DFT results

We ran PBE0-D3(BJ)/SMD//B3LYP-D4 on the TaO(OH)2-NHTaO(OH)2 + H2O2 reaction (aq, Ta–N cleavage, O–O retained, cluster model of oxidized Ta nitride surface) (3 additional explicit waters, etchant concentration 1 mol/L, via initial coordination of the entering group to the metal) (remark: this method missed its lab check; the metal has fewer neighbors than in many solids, so may react far more easily than its film; the metal may hold too few waters; ωB97M-V's barriers on metals are below measured ones; forms with a further bridge, which can be much lower, were left out) and found that its Gibbs energy barrier at 25 °C (largest rise from the reactants or any minimum reached first) is 36.4 kJ/mol and its log10 of the Eyring rate per bond in s⁻¹ (25 °C, 1 mol/L of etchant) is 6.4. We ran ωB97M-V/SMD//B3LYP-D4 on cleavage of the In-O bond of an In(OH)2(H2O)-OSn(OH)3 model cluster (oxide of In, Ga, Zn or Sn, e.g. IGZO, ITO) by the anion HF2⁻ in water (microsolvated by 3 additional H2O, etchant at 1 M, associative route (new group binds the metal first), not the lowest identified) (remark: this method missed its lab check; the metal has fewer neighbors than in many solids, so may react far more easily than its film; the metal may hold too few waters; ωB97M-V's barriers on metals are below measured ones; forms with a further bridge, which can be much lower, were left out) and found that its Gibbs energy barrier at 25 °C (largest rise from the reactants or any minimum reached first) is 54.5 kJ/mol. We ran PBE0-D3(BJ)/SMD//B3LYP-D4 on the aqueous cleavage of the Si-Si bond of Si(OH)-Si across the dimer of a nine-atom cage cut from Si(100) and capped with H (a cluster model of silicon) by F⁻ (3 extra explicit H2O, [etchant] = 1 M, associative pathway) (remark: this method missed its lab check) and found that its Gibbs energy barrier at 25 °C (largest rise from the reactants or any minimum reached first) is 46.2 kJ/mol and its log10 of the Eyring rate per bond in s⁻¹ (25 °C, 1 mol/L of etchant) is 4.7. We ran PBE0-D3(BJ)/SMD//B3LYP-D4 on aqueous-phase scission of the hafnium–oxygen bond in HfF3-OHf(OH)3 (a molecular model for HfO2) by the OH⁻ ion (hydrolysis in 1 M etchant with 3 extra explicit solvent waters) (remark: this method missed its lab check; the metal has fewer neighbors than in many solids, so may react far more easily than its film; the metal may hold too few waters; ωB97M-V's barriers on metals are below measured ones; forms with a further bridge, which can be much lower, were left out) and found that its Gibbs energy barrier at 25 °C (largest rise from the reactants or any minimum reached first) is 62.1 kJ/mol and its log10 of the Eyring rate per bond in s⁻¹ (25 °C, 1 mol/L of etchant) is 1.9. We ran PBE0-D3(BJ)/SMD//B3LYP-D4 on the aqueous oxidation of the Si-Si bond of Si(OH)-Si at a corner of a ten-atom cage cut from silicon and capped with H, as on a (111) face (a cluster model of silicon) by peracetic acid with HF (nonconcerted oxidation, 3 additional explicit H₂O, 1 M preformed etchant complex) (remark: this method missed its lab check) and found that its Gibbs energy barrier at 25 °C (largest rise from the reactants or any minimum reached first) is 76.9 kJ/mol and its log10 of the Eyring rate per bond in s⁻¹ (25 °C, 1 mol/L of preassociated etchant) is -0.7. We ran r2SCAN-D4/SMD//B3LYP-D4 on the splitting of the silicon–bromine bond of Si(SiH3)3–Br (a cluster mimicking silicon etched with a halogen) by OH⁻ in water (microsolvated with 1 extra H2O, 1 mol·L⁻¹ etchant, adduct-free direct route) (remark: this method missed its lab check; rough, as its top isn't a saddle; with so few waters the barrier may be far off) and found that its Gibbs energy barrier at 25 °C (largest rise from the reactants or any minimum reached first) is 29.2 kJ/mol and its log10 of the Eyring rate per bond in s⁻¹ (25 °C, 1 mol/L of etchant) is 7.7. We ran PBE0-D3(BJ)/SMD//B3LYP-D4 on Sc–O bond cleavage in Sc(OH)2(H2O)-OSc(OH)2(H2O) (a cluster model of Sc2O3) by H2O2 in aqueous solution with the reagent's O–O bond left intact (3 additional explicit waters, etchant concentration 1 mol/L, via initial coordination of the entering group to the metal) (remark: this method missed its lab check; the metal has fewer neighbors than in many solids, so may react far more easily than its film; the metal may hold too few waters; ωB97M-V's barriers on metals are below measured ones; forms with a further bridge, which can be much lower, were left out) and found that its Gibbs energy barrier at 25 °C (largest rise from the reactants or any minimum reached first, even off the path) is 41.3 kJ/mol and its log10 of the Eyring rate per bond in s⁻¹ (25 °C, 1 mol/L of etchant) is 5.6. We ran PBE0-D3(BJ)/SMD//B3LYP-D4 on the Si–H oxidation reaction of SiH(OH)2-H with the HO2⁻ ion in aqueous solution (reactants plus 3 explicit H2O, etchant conc. 1 M, multistep oxidative route) (remark: this method missed its lab check) and found that its Gibbs energy barrier at 25 °C (largest rise from the reactants or any minimum reached first) is 54.7 kJ/mol and its log10 of the Eyring rate per bond in s⁻¹ (25 °C, 1 mol/L of etchant) is 3.2. When aqueous Si–O bond cleavage by H2O, assisted by NH3, in the low-k organosilicate model cluster Si(CH3)2(OH)-OSiH3 (3 extra explicit H2O, [etchant] = 1 M, associative pathway) is calculated with ωB97M-V/SMD//B3LYP-D4 (remark: this method missed its lab check), the Gibbs energy barrier at 25 °C (largest rise from the reactants or any minimum reached first) is 83.8 kJ/mol, the log10 of the Eyring rate per bond in s⁻¹ (25 °C, 1 mol/L of etchant) is -1.9 and the log10 of the second-order Eyring rate constant per bond in L mol⁻¹ s⁻¹ (25 °C, dilute limit) is -1.9. We ran r2SCAN-D4/SMD//B3LYP-D4 on the aqueous oxidation of the Si-Ge bond of SiH(GeH3)2-GeH3 (a cluster model of SiGe) by H2O2 with HF (3 further explicit waters, etchant at 1 mol/L, its parts already together, multistep oxidation) (remark: this method missed its lab check; ωB97M-V's barriers for Ge and SiGe are far above those from measured etch rates) and found that its Gibbs energy barrier at 25 °C (largest rise from the reactants or any minimum reached first) is 110.6 kJ/mol and its log10 of the Eyring rate per bond in s⁻¹ (25 °C, 1 mol/L of preassociated etchant) is -6.6. When the aqueous cleavage of the Ge-Ge bond of Ge(OH)-Ge at a corner of a ten-atom cage cut from germanium and capped with H, as on a (111) face (a cluster model of germanium) by HF (3 extra explicit H2O, [etchant] = 1 M, associative pathway) is calculated with ωB97M-V/C-PCM//B3LYP-D4 (remark: this method missed its lab check; rough, as its top isn't a saddle; ωB97M-V's barriers for Ge and SiGe are far above those from measured etch rates), the Gibbs energy barrier at 25 °C (largest rise from the reactants or any minimum reached first) is 138.2 kJ/mol and the log10 of the Eyring rate per bond in s⁻¹ (25 °C, 1 mol/L of etchant) is -11.4. When HF attack on a HfF3-OHf(OH)3 cluster representing HfO2 with Hf–O bond rupture in aqueous medium (3 additional explicit waters, etchant concentration 1 mol/L, via initial coordination of the entering group to the metal) is calculated with ωB97M-V/C-PCM//B3LYP-D4 (remark: this method missed its lab check; the metal has fewer neighbors than in many solids, so may react far more easily than its film; the metal may hold too few waters; ωB97M-V's barriers on metals are below measured ones; forms with a further bridge, which can be much lower, were left out), the Gibbs energy barrier at 25 °C (largest rise from the reactants or any minimum reached first) is 73.0 kJ/mol and the log10 of the Eyring rate per bond in s⁻¹ (25 °C, 1 mol/L of etchant) is 0.0.